First-principles data

With hybrid DFT (HSE06), we obtain for the Si(C)–F(C) complex in 4H-SiC (ground-state configuration in each charge state) (remark: not checked against measurements) a defect level E(+1/0) − Ev, hydrostatic strain with ΔV/V₀ = -1.5% of 2.874 eV, a defect level E(+1/0) − Ev, hydrostatic strain with ΔV/V₀ = +1.5% of 2.789 eV, a Fermi level above EV at which the stable charge state changes between +1 and 0, with -2% biaxial strain in the (001) plane of 2.533 eV, a (+1/0) charge transition level above the VBM at -1% strain under uniaxial stress along [100], most favorable defect orientation of 2.760 eV and a (+1/0) charge transition level above the VBM at +1% strain under uniaxial stress along [100], most favorable defect orientation of 2.853 eV.
Calculations on Ag randomly substituted for Mo in Mo in No. 229 (c = 3.0/100 per lattice site) with DFT-PBEsol yield a density of states at the Fermi level of 0.59 states/(eV atom).